Computed values

With r2SCAN+rVV10, we obtain for one Ne atom in Al₂SiO₅ glass (energetically preferred site in one glass model, centered 2.54 Å from the nearest atom of the unperturbed network, closest approach Ne–O at 2.61 Å, guest at rest) (remark: a learned potential made the glass) a highest harmonic frequency of the guest (host atoms fixed) of 190 1/cm, an ω_harm of the guest (2nd highest mode, fixed host) of 140 1/cm and a harmonic vibrational frequency of the guest's 3rd highest mode with the glass atoms frozen of 110 1/cm.